Simulation summary

## Ta3AuZn2 [#123]
PBEsol results
remark: without LO-TO splitting
highest optical phonon frequency at Γ: 235 cm^-1

## NiAs-type IrSb
PBEsol results
remark: without LO-TO splitting
highest optical phonon frequency at Γ: 181 cm^-1

## TaMoRhPt [#47]
PET-OMAD-S (machine-learned potential) results
remark: without LO-TO splitting
highest optical phonon frequency at Γ: 214 cm^-1

## CsCl-type RhGa
HSE12s results
remark: without LO-TO splitting
highest optical phonon frequency at Γ: 190 cm^-1